Q: What does RPBE//rev-vdW-DF2 give for the reaction MoO2(acac)2* + O* → MoO2(CH3C(O)CHC(CH2)O)(acac)* + OH* on Mo(111) (acac: acetylacetonate) (remark: this method puts whole depositions too far uphill)?
A: The reaction energy E_rxn, non-interacting separate adsorbates is -0.37 eV.

Task: estimate the hybrid DFT (HSE06) result for Ge_Si–Zn_Si in Si (charge 0, spin 1, about Cs symmetry, nucleus: Zn with 3 Si at 2.33 to 2.44 Å and 1 Ge at 2.50 Å, part of the defect, 2.5 Å from the atom with the most spin) (remark: the ground state is unsure; the isotropic part lacks core polarization).
Answer: smallest-magnitude principal value of the ⁶⁷Zn hyperfine tensor -12.3 MHz, ⁶⁷Zn principal hyperfine coupling constant (intermediate in magnitude) -13.2 MHz and largest-magnitude principal value of the ⁶⁷Zn hyperfine tensor -28.0 MHz

Task: estimate the scalar-relativistic r2SCAN result for an isolated pair of neutral V and Rb atoms (lowest electronic state found, the interaction energy over the bare nuclei's repulsion) (remark: not checked against measurements).
Answer: screening function at an interatomic distance of 0.6 Å 0.0408, screening function at an interatomic distance of 0.7 Å 0.0290 and screening function at an interatomic distance of 0.8 Å 0.0206

Task: estimate the transition-state theory on ωB97M(2)//PBE0-D3(BJ) result for the gas-phase reaction ZnH(NiPr2) → Zn + HNiPr2 (remark: not checked against measurements).
Answer: log10 of the high-pressure-limit rate constant in s⁻¹ at 200 °C -16.9, log10 of the high-pressure-limit rate constant in s⁻¹ at 300 °C -11.6 and log10 of the high-pressure-limit rate constant in s⁻¹ at 400 °C -7.9

Task: estimate the r2SCAN+rVV10 result for the band of the bend of OH bonded to Si (the lower in wavenumber of 2 such; one mode per cell) at the reacting site after the step O-HfCl3* + H2O → O-HfCl2(OH)* + HCl (earlier: HfCl4 binds at O-H and loses Cl as HCl) on α-cristobalite SiO₂(101) surface with 4.9 single silanol groups per nm² (1.6 nm² cell) (remark: such values missed their lab check in r2SCAN+rVV10; the product may have lower forms; less sure, as it couples to atoms that were held).
Answer: harmonic frequency 876 1/cm and ω_harm (D in place of H) 642 1/cm

Task: estimate the r2SCAN+rVV10 + harmonic transition-state theory on rescaled r2SCAN geometries and vibrations result for H interstitial migration in zirconium boride (ZrB₂) (P6/mmm, hexagonal) (no tunneling, in the slowest direction, along [001]) (remark: not checked against measurements).
Answer: log10 of the diffusion coefficient in m²/s at 100 °C -21.2, log10 of the diffusion coefficient in m²/s at 400 °C -14.4, log10 of the diffusion coefficient in m²/s at 800 °C -11.2, apparent activation energy of the diffusion coefficient at 400 °C 1.14 eV and log10 D0 (D0 in m²/s, T = 400 °C) -5.9

Q: What does hybrid DFT (HSE06) give for the N dopant at the O site of amorphous In-Zn-O with cation ratio In:Zn = 1:1 (at an O site originally bonded to In at 2.08 Å, In at 2.09 Å, In at 2.26 Å, In at 2.33 Å) (remark: a learned potential made the glass; not checked against measurements, and a related check on crystals missed; the RPA puts such levels lower in energy; one site in one model; includes a lasting rearrangement of the glass)?
A: The charge-state transition level (+/-) under the CBM is 0.65 eV.

Task: estimate the r2SCAN on r2SCAN+rVV10 geometries result for one NH3 molecule in glassy Si₄O₅N₂ (at one cell's bottleneck, in a ring of 7 Si, 3 N and 4 O atoms, centred 2.03 Å from the nearest atom of the undisturbed glass, closest contact H to O 1.94 Å) (remark: not checked against measurements; a learned potential made the glass; a lower path may be missing).
Answer: permeation energy barrier ΔE_perm (top of the easiest pathway through the glass, with the free gas as zero) 1.77 eV and migration barrier from the lowest-energy site to the highest saddle point on the most favorable path through the glass 2.36 eV

Q: What does optB88-vdW//rev-vdW-DF2 give for the reaction AlCpCl2* → AlCpCl* + Cl* on Al/Rh-terminated RhAl(110) (remark: the same calculation in rev-vdW-DF2 missed its lab check)?
A: The Ea from the adsorbed reactant is 0.26 eV and the energy of the activated complex relative to the reactant in the gas phase is -2.27 eV.

Q: What does PBE0-D3(BJ) give for the gas-phase reaction AlH3(NMe3) → AlH2(NMe3) + H?
A: The initial-state Al-H bond length for the ligand that is lost is 1.605 Å, the total Wiberg-Mayer bond index to the leaving ligand is 0.91, the relaxed force constant of the bond that breaks is 190 N/m, the total Bader charge of the departing ligand in the reactant complex is -0.76 e and the vertical electronic dissociation energy (unrelaxed fragments) is 364 kJ mol⁻¹.

Q: What does scalar-relativistic PBE0 give for the isolated neutral Al–Tc diatomic system (lowest electronic state found, spin-unrestricted) (remark: unlike r2SCAN's)?
A: The net number of unpaired spins at a separation of 0.35 Å is 0.00, the net number of unpaired spins at a separation of 1.5 Å is 2 and the net number of unpaired spins at a separation of 1.6 Å is 2.

Task: estimate the detailed balance with unit sticking on r2SCAN+rVV10//rev-vdW-DF2 result for SiI₃OH on Si-terminated tetragonal MoSi₂(112) (remark: the same calculation in rev-vdW-DF2 missed its lab check on binding energies).
Answer: log₁₀ of the desorption rate coefficient in s⁻¹ at 200 °C 9.3, log₁₀ of the desorption rate coefficient in s⁻¹ at 300 °C 10.7 and log₁₀ of the desorption rate coefficient in s⁻¹ at 400 °C 11.8

Task: estimate the transition-state theory on rev-vdW-DF2//r2SCAN+rVV10 result for butanethiol adsorbed on θ-TaN(0001), with a full layer of NH in the places of the next N (0.89 nm² cell, gas at 10 Pa) (remark: not checked against measurements; a structure isn't fully relaxed; its electronic state is in doubt).
Answer: log10 of the equilibrium site occupancy (fraction of sites) by the intact molecule at 250 °C, neglecting reactions -8.7

Task: estimate the hybrid DFT (HSE06) result for Na_Al in indium aluminum arsenide (In₃AlAs₄) (P-43m, cubic) (an ordered alloy) (remark: spin-orbit coupling matters here, and is left out; may be too deep; not converged with the cell's size; a charge may not be stable).
Answer: charge-state transition level (0/-) referenced to the VBM 0.36 eV, charge-state transition level (0/-) under the CBM 0.68 eV, charge-state transition level (-/2-) referenced to the VBM 0.51 eV and charge-state transition level (-/2-) under the CBM 0.53 eV

Q: What does DFT (r2SCAN) give for the asymmetrical 58° grain boundary (5 -7 2 11)/(5 -3 -2 -1) of hcp Ru (remark: not checked against measurements)?
A: The EGB is 2.18 J/m^2.

Q: What does r2SCAN on r2SCAN+rVV10 geometries give for the reaction Si-O + H2O → Si-OH + H-O of one molecule with one Si-O bond in amorphous CaMgSi2O6 (at one 1.62 Å bond picked as typical, with the attacked Si bonded to 4 O, and the leaving O to 1 Si and 2 Ca at angles of 94° and 108° to the bond) (remark: the same calculation in r2SCAN+rVV10 missed its lab check on reaction energies; a learned potential made the glass; other bonds change too; the search is unsure in glasses with a metal)?
A: The product-state energy with the free molecule plus empty glass as the zero of energy (negative = more stable) is 0.01 eV.